Simulation summary

crystal & space group & theory & remark & energy relative to the P-421m ordering [meV per atom] \\
\hline
ordered Ge0.5Si0.5O2 & Immm, #71 & LDA & doubtful: it includes the strain energy of another functional's geometry & 3.489 \\